TiMo5Ir2 (P-4m2) by DFT-PBEsol → volume 15 Å³/atom
Zn2GaAl (C2/m), +2.4% biaxial strain in the (001) plane by DFT-PBEsol → volume 16 Å³/atom
TaZrSe2 (P6_3/mmc) by r2SCAN+SOC → calculated band gap 0.0 eV